Q: What does r²SCAN give for an O vacancy with 2 H atoms added near the interface between SiO2 and GaN(1-100) (in the amorphous SiO2, 0.7 Å away from interface 1) (remark: one site in one model; a metastable level in HSE06; the passivant doesn't stay bonded at the defect; the same calculation in HSE06 missed its lab check)?
A: The (+4/+3) charge transition level above the VBM of GaN is 0.80 eV.

Task: estimate the r²SCAN result for a Ga vacancy near the interface of pseudomorphic Al0.25Ga0.75N on GaN(0001) (1.6 Å into the Al0.25Ga0.75N from interface 1, the Ga face, (0001), of GaN against Al0.25Ga0.75N, at a site bonded to 4 N) (remark: one site in one model; a metastable level in HSE06; a broken-symmetry spin state; the same calculation in HSE06 missed its lab check).
Answer: (+1/0) charge transition level above the VBM of GaN 0.01 eV

Task: estimate the HSE result for an O vacancy with added 2 H near the interface of Al2O3 on GaN(0001) (2.7 Å into the amorphous Al2O3 from interface 1, the Ga face, (0001), of GaN against Al2O3) (remark: one site in one model; a metastable level; the passivant doesn't stay bonded at the defect; includes a wider rearrangement of the stack; the defect moves or rebonds away from this site; this method missed its lab check).
Answer: (+4/+3) charge transition level above the VBM of GaN 2.48 eV

Task: estimate the HISS result for a Ga vacancy near the interface of Al2SiO5 on GaN(0001) (6.1 Å into the GaN from interface 1, the Ga face, (0001), of GaN against Al2SiO5, at a site bonded to 4 N) (remark: one site in one model; the defect moves or rebonds away from this site; not converged with the cell's size; the same calculation in HSE06 missed its lab check).
Answer: (+3/+2) charge transition level above the VBM of GaN 1.23 eV